| Crystal | Space group | Case | Method | Result |
|---|---|---|---|---|
| Al₃P₃N₈ | P4₃32 | - | DFT-HSE06 | volume 8.5 Å³ per atom |
| bismuth ruthenate | Fd-3m | - | DFT-r2SCAN | bulk modulus 189 GPa |
| AuRe₃Se₄ (gold rhenium selenide) | P-1 | (011) face | r²SCAN+rVV10 | ionization potential 4.44 eV |
| SrMo₂SnAs₆ (strontium molybdenum tin arsenide) | P-1 | - | DFT-r2SCAN | energy of formation -0.35 eV per atom |